Computed values

crystal; symmetry; case; functional; remark; result
MgNi2Al; P4/mmm; ε = +2.25% along [110], all other strain components zero; HSE12s; without LO-TO splitting; highest optical phonon frequency at Γ 314 cm⁻¹
LiGaGeSeS3; P1; -; PET-OMat-S+D3(BJ) (machine-learned potential); -; formation energy from the elements -0.8 eV atom⁻¹
CaLa2Se3; P-3m1; on the lattice of BaLa2Se3; DFT-r2SCAN; -; "electronic DOS in a window of about ±0.2 eV centered on the Fermi energy 0.447 states/eV per atom; Drude plasma energy ħω_p averaged over directions 2.474 eV; intraband plasma frequency ωp (E ∥ ab) 2.995 eV; Drude plasma frequency for light polarized along c 0.651 eV; directionally averaged resistivity–mean free path product 37.00 10⁻¹⁶ Ω m²; basal-plane resistivity scaling figure of merit (ρ0λ) 25.36 10⁻¹⁶ Ω m²"
Ta3W2N5; P-6m2; -; SevenNet-0 (machine-learned potential); -; bulk modulus B0 327 GPa